DFT results

Cl on O's site in amorphous In-Zn oxide (In:Zn = 1:2), at an O site originally bonded to Zn at 1.88 Å, In at 2.03 Å, In at 2.05 Å
functional: HSE06 (relaxed in HSE06)
remark: a learned potential made the glass; not checked against measurements; one site in one model; includes a lasting rearrangement of the glass
Fermi level, counted upwards from the conduction band minimum, at which the ion takes two electrons and parts into a neutral O vacancy and a distant ion (charge +1): 0.33 eV

gas-phase ligand-exchange reaction Zr(N(CH3)2)4 + Si2H6 → ZrH(N(CH3)2)3 + CH3N(CH3)SiH2SiH3
functional: ωB97X-D3(BJ)
molar activation entropy from infinitely separated reactants along the singlet reaction path at 1 bar and 298 K: -205.3 J/(mol K)
ΔZPVE from the separated reactants to the singlet TS: 12.8 kJ/mol